DFT results

InGaZnO4 in the amorphous phase, Zn atom (bonded to 4 O; 3.07 Å from the defect) at interstitial H (charge -1; as a hydroxyl; nearest metals Ga at 2.4 Å, Ga at 2.4 Å, Zn at 2.6 Å, Zn at 3.1 Å and Zn at 3.1 Å) / DFT-r2SCAN (remark: not checked against measurements; a learned potential made the glass; metals trap two of the electrons, and in HSE06 such forms are almost never as stable as charge +1; includes a lasting rearrangement of the glass; without the cell's charged background, about 0.2 eV higher per unit of positive charge; with the core hole its sign may differ) / initial-state zinc 1s core-electron binding energy minus its mean value in the film without defects 0.16 eV / initial-state Zn 1s core-level binding energy shift relative to the same atom in the defect-free structure 0.14 eV